Simulation summary

Mg8ZnN6 [P63/mcm]
functional: HSE06
formation energy per atom: -0.65 eV per atom